{"formula": "orthorhombic nickel oxide (NiO2)", "sg": "#62", "xc": "r2SCAN+U+rVV10", "electrons' least distance to the next band, among the states near their edge [eV]": 0.11, "electron mass in the lightest direction [mₑ]": 0.95, "electron mass in the heaviest direction [mₑ]": 1.13, "distance from the electrons' edge to the other spin's [eV]": 0.00, "electrons' distance to the next band at their edge [eV]": 0.39, "holes' least distance to the next band, among the states near their edge [eV]": 0.00}